compound	space group	system	method	density of states N(E) averaged over approximately E_F ± 0.2 eV [states/eV per atom]	spin polarization near E_F [%]	maximum site-projected spin moment [Bohr magnetons]
FeCoP	Pnma	(001) surface, 12.9 Å film	GGA-PBEsol	0.676	-33.69	1.999